Calculated properties

Crystal & Space group & Case & Functional & Result & measured \\
\hline
cubic KBaBi & F-43m & - & r²SCAN & net spin moment 0.00 Bohr magnetons per atom & - \\
rhombohedral AlCr12Rh7O48 & R3 & - & r2SCAN+U with independent particles and r2SCAN+U's gap & polarization anisotropy of the absorption onset 0.00 eV; independent-particle electronic dielectric constant 8.65; absorption coefficient at 589 nm 29.68 per μm; theoretical maximum solar cell efficiency for a film 30 nm thick 21.0 % & - \\
monoclinic NbOI2 & C2 & - & r2SCAN+rVV10 & E_form -1.47 eV atom⁻¹ & - \\
triclinic Rb4TlZr7Ti4Nb7O42 & P1 & - & HSE06 & E_form -2.98 eV atom⁻¹ & - \\
rhombohedral MoO2Cl2 & R32 & - & r²SCAN & ρ_calc 2.62 g/cc; decomposition energy ΔE_d (compound minus competing phases) 12 meV/atom; E_coh per atom 4.40 eV atom⁻¹ & MoO2Cl2 (phase not stated): density 3.31 g/cm³ (290 K) \\
MgZn3Ti4O12 & R3 & - & r²SCAN & average volume per atom 10.2 Å³ per atom & - \\
tetragonal Tl3PbZrTe4I & P41 & - & r2SCAN+rVV10 & net spin moment 0.00 Bohr magnetons per atom & - \\
trigonal Ni2TiTe2 & P-3m1 & start: r²SCAN & G0W0 from r2SCAN & G0W0 quasiparticle lifetime of electrons 2 eV above the Fermi level 2.4 fs; electron IMFP at 2 eV (G0W0) 0.6 nm; τ_h at 2 eV (G₀W₀) 4.2 fs; hot-hole inelastic mean free path λ_h at 2 eV from one-shot GW 0.5 nm; electron IMFP at 5 eV (G0W0) 1.0 nm & - \\